First-principles data

a CuInP2S6-type monolayer of CuAlP2Se6, uniform polarization reversal at fixed lattice, starting with the dipole pointing up, s is the path length over all atoms / r2SCAN+rVV10 (remark: not checked against measurements) / vertical position of the mobile cation relative to the layer centre (positive up) at s = 0.25 Å 0.93 angstrom / vertical position of the mobile cation relative to the layer centre (positive up) at s = 0.5 Å 0.69 angstrom / vertical position of the mobile cation relative to the layer centre (positive up) at s = 0.76 Å 0.45 angstrom / vertical position of the mobile cation relative to the layer centre (positive up) at s = 1.01 Å 0.22 angstrom / vertical position of the mobile cation relative to the layer centre (positive up) at s = 1.27 Å 0.00 angstrom